| Compound | Symmetry | System | Theory | Remark | Computed band gap [eV] |
|---|---|---|---|---|---|
| Au2SbAsS4 | P1 | - | TASK | - | 2.0 |
| Si<sub>2</sub>N<sub>2</sub>O (disilicon dinitride oxide) | Cmc2<sub>1</sub> | +1.6% (100) biaxial strain | evGW0@PBEsol | - | 7.0 |
| Mo<sub>3</sub>Rh<sub>2</sub>Pt | P3m1 | - | hybrid DFT (HSE06) | - | 0.0 |
| CdHgZn<sub>2</sub>S<sub>4</sub> | I-4 | - | r2SCAN0 | - | 3.0 |
| Ba3GeO5 | P-43m | - | hybrid DFT (HSE06) | - | 3.9 |
| Al2Ge2O7 | C2/m | - | DFT (LDA) | - | 4.1 |
| YOs<sub>2</sub>GeAs | I4mm | - | HSE03 | - | 0.0 |
| Ga<sub>2</sub>AlAsSb<sub>2</sub> | P3m1 | - | MS-PBEl | - | 0.0 |
| LiInZrSe<sub>3</sub> | P2<sub>1</sub>/m | - | DFT-PBEsol | doubtful: the gap is so narrow that the bands may be crossed or inverted | 0.1 |
| SeO<sub>2</sub> (selenium dioxide) | P4<sub>2</sub>/mbc | - | HSE06+D3(BJ) | - | 5.2 |
| LuIr | P6<sub>3</sub>/mmc | - | HISS | doubtful: it relaxed to a cell whose proportions differ from the given one's by over 8% | 0.0 |
| V<sub>2</sub>CuRuNi<sub>2</sub>Ga<sub>2</sub> | C222 | - | HISS | doubtful: it relaxed to a cell whose proportions differ from the given one's by over 8% | 0.0 |